In$_3$HgBa$_2$ (Cm) by the RPA on formation and cohesion (on r2SCAN's orbitals) -> cohesive energy E$_{coh}$ from ACFDT-RPA 2.45 eV/atom
InMoZr$_2$ (P4/mmm) by the RPA on formation and cohesion (on r2SCAN's orbitals) -> cohesive energy E$_{coh}$ from ACFDT-RPA 5.42 eV/atom